{"formula": "Ti2CuGe", "sg": "P4/mmm, #123", "xc": "r²SCAN", "remark": "without LO-TO splitting", "ω_max(Γ) [cm⁻¹]": 328}
{"formula": "Zr2Co", "sg": "I4/mcm, #140", "xc": "MACE-MPA-0 (machine-learned potential)", "remark": "without LO-TO splitting", "ω_max(Γ) [cm⁻¹]": 178}